Crystal  Space group  System  Method  Theoretical band gap [eV]
SrPbH2O2ClBr  P3m1, trigonal  +0.8% uniaxial strain along [11-20]  B1WC  4.1
AuSi4  Ccce  -  HSE  0.0